| Crystal | Symmetry | Functional | Total DOS at the Fermi energy calculated with SOC [per eV per atom] | E_coh with spin-orbit coupling [eV/atom] |
|---|---|---|---|---|
| KRhHfS₃ | P2₁/m | DFT (r2SCAN) | 0.29 | 4.86 |